First-principles data

formula & space group & case & theory & remark & result \\
\hline
Zn2SnO4 & Cmmm & (110) surface, 4.8 Å film & DFT (PBEsol) & - & calculated smallest direct gap 1.700 eV \\
Fe2Co & I4/mmm & - & r2SCAN meta-GGA & - & unit-cell parameter a 2.835 Å; lattice constant c 8.605 Å \\
NiCo$_{2}$O$_{4}$ & #141 & neutral oxygen-site vacancy (V$_\text{O}$), calculated in a cell of 28 atoms & HSEsol & - & total spin magnetic moment of the cell 8 μ_B; highest spin magnetic moment among all atomic sites 1.706 μ_B \\
Li$_{3}$TaO$_{4}$ & #217 & magnesium-on-lithium substitution (Mg$_\text{Li}$), site fraction 1/12 & DFT (PBEsol) & doubtful: the moment doesn't fit the electron count, so bands are partly filled on this k-mesh & total spin magnetic moment of the cell 0.786 μ_B; highest spin magnetic moment among all atomic sites 0.170 μ_B \\